{"formula": "(110) Au5Ag4Al surface", "sg": "P4/mmm", "case": "thickness t = 4.2 Å", "xc": "r2SCAN+rVV10", "remark": "doubtful: it includes the strain energy of another functional's geometry", "surface energy [J/m^2]": 1.30}
{"formula": "ZrSe2I2", "sg": "C2/m", "case": "nanosheet, 4L", "xc": "r2SCAN+D3(BJ)", "VBM depth below vacuum [eV]": 5.94}
{"formula": "Mg2Zn4Se4STe", "sg": "Cm", "xc": "r2SCAN", "me* [m0]": 0.17}
{"formula": "RuOs3Te4Se4", "sg": "C2/m", "xc": "PBEsol", "mean atomic volume [A^3/atom]": 20.5}